{"compound": "monoclinic AgCuSnSe₃", "space_group": "Cm", "method": "PBEsol", "enthalpy of formation [eV/atom]": -0.23}
{"compound": "monoclinic ordered Sn₀.₁₂₅Si₀.₈₇₅C", "space_group": "Cm", "method": "SevenNet-l3i5+D3(BJ) (machine-learned potential)", "enthalpy of formation [eV/atom]": -0.12}
{"compound": "monoclinic ordered Sn₂.₅Ge₀.₅N₄", "space_group": "Pm", "method": "PET-OMAD-S (machine-learned potential)", "enthalpy of formation [eV/atom]": 0.16}
{"compound": "triclinic Re₃Te₂Se₂Br", "space_group": "P-1", "method": "PBE", "remark": "doubtful: it includes the strain energy of another functional's geometry", "enthalpy of formation [eV/atom]": -0.30}
{"compound": "rhombohedral TaNb₅N₆", "space_group": "R32", "method": "revPBE", "remark": "doubtful: it includes the strain energy of another functional's geometry", "enthalpy of formation [eV/atom]": -1.01}
{"compound": "vulcanite (copper monotelluride)", "system": "2D sheet, layer number N = 1", "method": "PET-MAD-S 1.6 (machine-learned potential)", "remark": "doubtful: it includes the strain energy of another functional's geometry", "enthalpy of formation [eV/atom]": -0.07}
{"compound": "hexagonal SrAgAs", "space_group": "P6₃/mmc", "method": "LDA", "enthalpy of formation [eV/atom]": -0.83}
{"compound": "trigonal Y₃Sc₂AlN₆", "space_group": "P3m1", "method": "LDA", "remark": "doubtful: it includes the strain energy of another functional's geometry", "enthalpy of formation [eV/atom]": -2.23}
{"compound": "orthorhombic Mg₃PSb", "space_group": "Cmme", "method": "PET-OMAD-S (machine-learned potential)", "enthalpy of formation [eV/atom]": -0.36}
{"compound": "GaAlAsSb", "space_group": "R3m", "method": "PBE", "enthalpy of formation [eV/atom]": -0.23}
{"compound": "Ru3RhCo2Al6", "space_group": "P2/m", "method": "MACE-MPA-0 (machine-learned potential)", "enthalpy of formation [eV/atom]": -0.72}
{"compound": "tetragonal CaPd₂As₂", "space_group": "I4/mmm", "method": "MACE-MPA-0 (machine-learned potential)", "enthalpy of formation [eV/atom]": -0.75}
{"compound": "orthorhombic MoReS₄", "space_group": "Pmma", "method": "vdW-DF2", "enthalpy of formation [eV/atom]": -0.73}
{"compound": "hexagonal WMoSe₂Te₂", "space_group": "P-6m2", "method": "PBEsol", "remark": "doubtful: it includes the strain energy of another functional's geometry", "enthalpy of formation [eV/atom]": -0.42}
{"compound": "hexagonal YPdAl", "space_group": "P-62m", "method": "r²SCAN+rVV10", "enthalpy of formation [eV/atom]": -0.91}
{"compound": "tetragonal TiRu₂Cu", "space_group": "P4/mmm", "method": "PBEsol", "enthalpy of formation [eV/atom]": -0.12}